[CCSD(T)//ωB97X-D3(BJ)] reaction Nb(NH2)4(g) → Nb(NH2)3(g) + NH2(g) (remark: not checked against measurements): dissociation energy at 0 K = 3.98 eV
[PBE0-D3(BJ)//ωB97X-D3(BJ)] gas-phase dissociation BH(NEt2) → BH + NEt2 (remark: not checked against measurements): dissociation energy at 0 K = 4.84 eV